First-principles data

SrAu2SnS4 (I222) was studied in vdW-DF-cx, where its mean atomic volume equals 24.5 A^3/atom. NaAg₂CuF₆ (P2₁, monoclinic) was studied in r2SCAN, where its mean atomic volume equals 13.0 A^3/atom. Within PBE, NaYTe₂ (R-3m, rhombohedral) is found to have a calculated density of 4.74 g/cc, a signed distance to the hull of all other phases (positive above) of -85 meV per atom and an atomization energy per atom of 3.87 eV atom⁻¹. Within r2SCAN, NiFeF₇ (P-1, triclinic) is found to have a calculated density of 3.89 g/cc, a signed distance to the hull of all other phases (positive above) of 52 meV per atom and an atomization energy per atom of 3.75 eV atom⁻¹.